Simulation summary

We ran r2SCAN on Co substituting for Ni in Y5NiPb3 (P63/mcm) (1 in 4) and found that its density of states within about 0.4 eV of the Fermi level is 0.631 states/eV per atom.

We ran r2SCAN on a neutral aluminum antisite on the iron site (AlFe) in AlPd6Fe (No. 123) (32-atom cell) and found that its density of states within about 0.4 eV of the Fermi level is 0.684 states/eV per atom, its spin polarisation near the Fermi level is -13.16 %, its net spin moment of the cell is 14.19 μB and its largest spin moment on one atom is 3.597 μB.

When a neutral O vacancy in Y3ZrO (Pm-3m) (40-atom cell) is calculated with HSE06, the density of states within about 0.4 eV of the Fermi level is 1.018 states/eV per atom.

When lead at the aluminum position (PbAl) (10-fold site) in Al8Mn4La (No. 12) (1 in 16) is calculated with LDA (remark: not the ground state), the density of states within about 0.4 eV of the Fermi level is 0.641 states/eV per atom, the spin polarisation near the Fermi level is -40.64 %, the net spin moment of the cell is 20 μB and the largest spin moment on one atom is 2.842 μB.

When a neutral tin vacancy defect (VSn) (site 2 of 8) in Sn8Si7C (No. 1) (32-atom cell) is calculated with HSE03, the density of states within about 0.4 eV of the Fermi level is 0.212 states/eV per atom.

We ran r²SCAN+rVV10 on Ti2VRuO6 (R3) and found that its density of states within about 0.4 eV of the Fermi level is 0.414 states/eV per atom, its spin polarisation near the Fermi level is 69.79 % and its largest spin moment on one atom is 1.981 μB.

We ran optPBE-vdW on Sc4Pb5Ge3 (Cm) and found that its density of states within about 0.4 eV of the Fermi level is 0.580 states/eV per atom and its energy of mixing from ScGe2 and ScPb2 in the Cmcm structure is 77.85 meV/atom.

We ran LDA on GaCoFeZr (No. 216) and found that its density of states within about 0.4 eV of the Fermi level is 0.576 states/eV per atom.

We ran r²SCAN+rVV10 on tungsten at the manganese position (WMn) in B2 MnNi (No. 221) (1 in 16) and found that its density of states within about 0.4 eV of the Fermi level is 0.588 states/eV per atom, its spin polarisation near the Fermi level is -48.60 %, its net spin moment of the cell is 72.42 μB and its largest spin moment on one atom is 3.861 μB.

We ran BEEF-vdW on W2Rh9Ga (P4/mmm) and found that its density of states within about 0.4 eV of the Fermi level is 0.712 states/eV per atom.

We ran HSE06 on ordered Ta0.25Nb1.75N (No. 156) and found that its density of states within about 0.4 eV of the Fermi level is 0.323 states/eV per atom.

When iron at the rhodium position (FeRh) in RhTiSc (No. 129) (1 in 8) is calculated with HISS, the density of states within about 0.4 eV of the Fermi level is 0.418 states/eV per atom.

When enargite-type Cu3SbS4 is calculated with HISS, the density of states within about 0.4 eV of the Fermi level is 0.004 states/eV per atom.

When Pt3TeSSe4 (No. 156) is calculated with HSE06+D3(BJ) (remark: doubtful: it relaxed to a cell whose proportions differ from the given one's by over 8%), the density of states within about 0.4 eV of the Fermi level is 0.210 states/eV per atom.

We ran AM05 on ordered HfZr0.5Ti0.5O (No. 12) and found that its density of states within about 0.4 eV of the Fermi level is 0.343 states/eV per atom.

We ran HSE06+D3(BJ) on AlTaSe4 (P2/m) and found that its density of states within about 0.4 eV of the Fermi level is 0.099 states/eV per atom.

We ran r2SCAN on RuI3 (No. 193) (remark: doubtful: a missing or small moment may come from starting with too little spin, or none) and found that its density of states within about 0.4 eV of the Fermi level is 0.871 states/eV per atom.

When vanadium at the molybdenum position (site 6 of 7) in Mo13Ti3 (No. 38) (1 in 26) is calculated with r2SCAN, the density of states within about 0.4 eV of the Fermi level is 0.639 states/eV per atom.

When gold at the zinc position (AuZn) (site 2 of 3) in Zn4PdPt3Ca2 (No. 115) (1 in 16) is calculated with SCAN+rVV10, the density of states within about 0.4 eV of the Fermi level is 0.293 states/eV per atom.

We ran r2SCAN on Ir2Y5LaO14 (No. 12) and found that its density of states within about 0.4 eV of the Fermi level is 0.220 states/eV per atom, its spin polarisation near the Fermi level is -79.41 % and its largest spin moment on one atom is 1.047 μB.

When a neutral Al-on-La antisite (7-fold site) in La2AlSi (Pmc21) (32-atom cell) is calculated with PBEsol, the density of states within about 0.4 eV of the Fermi level is 0.845 states/eV per atom.

When a neutral Co vacancy in CoSeBr (Pmmn) (24-atom cell) is calculated with rVV10, the density of states within about 0.4 eV of the Fermi level is 0.777 states/eV per atom, the spin polarisation near the Fermi level is -5.60 %, the net spin moment of the cell is 1.008 μB and the largest spin moment on one atom is 0.285 μB.

When platinum at the molybdenum position (PtMo) in Al5Mo (No. 167) (1 in 8) is calculated with r2SCAN, the density of states within about 0.4 eV of the Fermi level is 0.289 states/eV per atom.

When chlorine at the selenium position (ClSe) in CuSc2Se4 (No. 141) (1 in 16) is calculated with r²SCAN+SOC, the density of states within about 0.4 eV of the Fermi level is 0.463 states/eV per atom.

When a neutral magnesium antisite on the aluminum site (MgAl) (site 1 of 3) in Al9Mg5 (No. 166) (56-atom cell) is calculated with PBEsol, the density of states within about 0.4 eV of the Fermi level is 0.416 states/eV per atom.

When copper at the nickel position (CuNi) (site 3 of 4) in NiRu (No. 156) (25% Cu) is calculated with PBEsol, the density of states within about 0.4 eV of the Fermi level is 1.184 states/eV per atom.

When Mn3FeNi12 (Cmmm) is calculated with r²SCAN+rVV10, the density of states within about 0.4 eV of the Fermi level is 0.533 states/eV per atom, the spin polarisation near the Fermi level is -32.95 % and the largest spin moment on one atom is 3.634 μB.

We ran r²SCAN+SOC on I substituting for Te in Zr6RuTe2 (P31m) (1 in 6) and found that its density of states within about 0.4 eV of the Fermi level is 0.733 states/eV per atom.

We ran r2SCAN on a neutral Zr vacancy (13-fold site) in Zr6CoSn2 (P-62m) (27-atom cell) and found that its density of states within about 0.4 eV of the Fermi level is 0.928 states/eV per atom.

We ran PBEsol on Fe2CeGe2 (No. 139) (remark: doubtful) and found that its density of states within about 0.4 eV of the Fermi level is 1.722 states/eV per atom.

We ran OFR2 on a neutral magnesium vacancy defect (VMg) (14-fold site) in Ag3Mg4Ge (No. 166) (32-atom cell) and found that its density of states within about 0.4 eV of the Fermi level is 0.285 states/eV per atom.

We ran r2SCAN on tin at the arsenic position (SnAs) (next to 1 Ga and 3 In) in ordered In2.5Ga0.5N2As (No. 1) (1 in 4) and found that its density of states within about 0.4 eV of the Fermi level is 0.072 states/eV per atom.